At the DFT-r2SCAN level, BrF3GePb in #156 shows a net magnetic moment μ of 0.00 μ_B/atom.
According to r2SCAN+rVV10, KNbO2F in P4/mmm has a net magnetic moment μ of 0.00 μ_B/atom.